Simulation summary

CsRbClBr in P4/mmm, #123; SCAN (remark: doubtful: it includes the strain energy of another functional's geometry); ΔE$_{mix}$ vs. P4/mmm Cs$_2$ClBr and P4/mmm Rb$_2$ClBr: 6.329 meV atom⁻¹